InAl3Ga2Se5S in Cm by PET-OMAD-S+D3(BJ) (machine-learned potential) -> G_VRH 20.78 GPa, Hill-averaged Young's modulus 52.44 GPa, ω_max(Γ) of the simulation cell 435.4 cm^-1, InGa₅Se₅S–InAl₅Se₅S mixing energy (Cm endmembers as reference) -16.28 meV per atom, Hill-averaged Poisson ratio 0.262
trigonal Y₃AsS₂ in P3̄m1, (101̄0) slab, 3.4 Å slab by PET-OMAD-S (machine-learned potential) -> γ_surf 1.32 J/m^2
ZrMnPt₂, film with its surfaces parallel to the (100) planes, approximately 8 Å thick, with Ti on the outermost Mn sites by HSE06 -> magnetic moment per atom 0.59 Bohr magnetons per atom
Ta6CoSn2 in P31m, neutral Ta-on-Sn antisite, 27-atom cell by LDA -> electronic DOS in a window of about ±0.4 eV centered on the Fermi energy 0.744 states/eV per atom
trigonal Ir₂InO₆ in P3̄1m, (112̄0) slab, 10.2 Å slab by PBEsol (remark: doubtful) -> E_vac − EF 5.71 eV
rhombohedral Au₄InGa₂ in R3̄m, (101̄1) slab, 7.3 Å slab by r2SCAN+SOC -> E_vac − EF 4.64 eV
trigonal Ca₂CdO₃ in P3̄m1, point defect N_O (next to 3 Ca and 3 Cd), site fraction 1/12 by r2SCAN (remark: doubtful: the run may have ended in a false, metastable or unconverged electronic or spin state) -> unit cell dimension a 3.399 Å, c-axis length 8.217 Å, average distance from the dopant site to its 6 nearest neighbors 2.392 Å, volumetric strain based on volume per atom 0.701 %
monoclinic MoW₄Al in C2/m by SevenNet-0 (machine-learned potential) -> bulk modulus B 276 GPa
monoclinic AgHg₂InS₄ in Cm, (010) slab, 10.3 Å slab by r2SCAN -> γ_surf 0.26 J/m^2
CsVN2 in Fd-3m, neutral Cs interstitial, 32-atom cell, from the pure elements by AM05 (remark: doubtful: it includes the strain energy of another functional's geometry) -> formation energy 5.23 eV
MnPtNi2N in P4/mmm, Cu substituting for Mn, 1 in 8 by r2SCAN -> electronic DOS in a window of about ±0.4 eV centered on the Fermi energy 0.736 states/eV per atom, spin polarisation near the Fermi level -22.62 %, total magnetic moment per cell 2.425 Bohr magnetons, maximum atom-resolved spin moment 3.301 Bohr magnetons
orthorhombic YGe₂NbO₆ in Amm2 by LDA -> electron band mass 0.69 m_e
BaPdO3 in P63mc, (11-20) surface, 11.3 Å film by mBEEF -> electron affinity χ 3.42 eV
orthorhombic ordered CdS₀.₄Te₀.₆ in Imm2, (100) slab, 8.8 Å slab by PET-OMat-S+D3(BJ) (machine-learned potential) -> γ_surf 0.39 J/m^2
hexagonal MnNi₃ in P6₃/mmc, (0001) slab, 6.1 Å slab by r2SCAN+rVV10 (remark: doubtful) -> electronic DOS in a window of about ±0.2 eV centered on the Fermi energy 0.666 states/eV per atom, spin polarisation near the Fermi level -62.02 %
Pt2SnBi in P-6m2 by AM05 -> electronic DOS in a window of about ±0.2 eV centered on the Fermi energy 0.414 states/eV per atom, Fermi-surface average of vF 8.383 10⁵ m/s